First-principles data

Q: What does HSE give for Er on Zr's site in HfZrO4 (P-1) (an ordered alloy) (remark: this charge state isn't settled)?
A: The Er–O nearest-neighbour bond length for charge +3 is 2.15 Å and the Er displacement from the ideal lattice site, charge state +3 is 0.21 Å.